- NiAl thermal ALD on Al/Ni-terminated NiAl(110) using CpNi(NO) followed by Al(C2H5)3, doses: 10 Pa for 2 s then 100 Pa for 10 s, with 5 s purges: a mean-field microkinetic model on rev-vdW-DF2 (worse than guessing on published processes) (remark: this model missed its lab check; the model has no sink for the precursor's carbon, so any that stays limits growth; no growth of NiAl, with solid AlN favoured; that may be false, as this functional puts deposition too far uphill) net growth per cycle (GPC) of Al at 200 °C 0.00 atoms/nm², net growth per cycle (GPC) of Ni at 200 °C 0.00 atoms/nm²
- thermal ALD of RuAl on Al-terminated RuAl(100) from Ru(chd)(CO)3, then Al(CH3CH(CH2)CH3)3, doses: 10 Pa for 2 s then 100 Pa for 10 s, with 5 s purges, chd: 1,3-cyclohexadiene: a mean-field microkinetic model on r2SCAN+rVV10//rev-vdW-DF2 (worse than guessing on published processes) (remark: this model missed its lab check; growth from the precursor alone may be false; the model has no sink for the precursor's carbon, so any that stays limits growth; the cycles deposit an excess of the co-reactant's metal, with solid Al2O3 favoured; the co-reactant alone keeps depositing its own metal) net growth per cycle (GPC) of Al at 400 °C 27000 atoms/nm², net growth per cycle (GPC) of Ru at 400 °C 0.0051 atoms/nm²
- thermal ALD of CuAl on Al/Cu-terminated η2-CuAl(001) (axes b < c < a) from [CuCl]3, then Al(CH3)3, doses: 10 Pa for 2 s then 100 Pa for 10 s, with 5 s purges: a mean-field microkinetic model on rev-vdW-DF2 (worse than guessing on published processes) (remark: this model missed its lab check; growth may be false or begin too cold, as the functionals may put it too far downhill; growth from the precursor alone may be false; saturation is unsure, as dense layers rebuild the surface; no growth of CuAl, with solid C favoured; not yet steady; a gap in growth may be false, as a full layer can jam in the model) net growth per cycle (GPC) of Al at 300 °C 0.014 atoms/nm², net growth per cycle (GPC) of Cu at 300 °C 0.00 atoms/nm²
- thermal ALD of Ni2Al3 on Al-terminated Ni2Al3(10-11) from Ni(PF3)4, then Al(N(CH3)2)3, then H2, doses: 10 Pa for 2 s then 100 Pa for 10 s then 100 Pa for 10 s, with 5 s purges: a mean-field microkinetic model on rev-vdW-DF2 (worse than guessing on published processes) (remark: this model missed its lab check; no growth of Ni2Al3, with solid C favoured; that may be false, as this functional puts deposition too far uphill; not yet steady) net growth per cycle (GPC) of Al at 300 °C 0.056 atoms/nm², net growth per cycle (GPC) of Ni at 300 °C 0.00 atoms/nm²
- thermal ALD of CuAl2 on Al/Cu-terminated θ-CuAl2(101) from Cu(hfac)(vtms), then Al(CH3CH(CH2)CH3)3, doses: 10 Pa for 2 s then 100 Pa for 10 s, with 5 s purges, hfac: hexafluoroacetylacetonate, vtms: vinyltrimethylsilane, SiC5H12: a mean-field microkinetic model on rev-vdW-DF2 (worse than guessing on published processes) (remark: this model missed its lab check; the precursor already loosens a ligand as it lands; the model has no sink for the precursor's carbon, so any that stays limits growth; saturation is unsure, as dense layers rebuild the surface; no growth of CuAl2, with solid AlF3 favoured; that may be false, as this functional puts deposition too far uphill; the co-reactant alone keeps depositing its own metal) net growth per cycle (GPC) of Al at 100 °C 0.00 atoms/nm², net growth per cycle (GPC) of Cu at 100 °C 0.00 atoms/nm²
- thermal ABC-type ALD of CoAl (A = CoH(PF3)4, B = AlCl3, C = H2) on Al/Co-terminated CoAl(110), doses: 10 Pa for 2 s then 100 Pa for 10 s then 100 Pa for 10 s, with 5 s purges: a mean-field microkinetic model on r2SCAN+rVV10//rev-vdW-DF2 (worse than guessing on published processes) (remark: this model missed its lab check; growth from the precursor alone may be false; the slab's lower magnetic state isn't used; no growth of CoAl, with solid Co2P favoured; that may be false, as this functional puts deposition too far uphill; not yet steady) net growth per cycle (GPC) of Al at 400 °C -0.0092 atoms/nm²
- thermal ALD cycle TiCl4 → purge → Al(CH3)2Cl → purge → H2 → purge for Al3Ti on the Al-terminated (110) surface of Al3Ti, doses: 10 Pa for 2 s then 100 Pa for 10 s then 100 Pa for 10 s, with 5 s purges: a mean-field microkinetic model on r2SCAN+rVV10//rev-vdW-DF2 (worse than guessing on published processes) (remark: this model missed its lab check; saturation is unsure, as dense layers rebuild the surface; no growth of Al3Ti, with solid TiC favoured; that may be false, as this functional puts deposition too far uphill; the outcome rests on a by-product's vapour pressure, which is very unsure) net growth per cycle (GPC) of Al at 200 °C -0.021 atoms/nm², net growth per cycle (GPC) of Ti at 200 °C -0.0069 atoms/nm²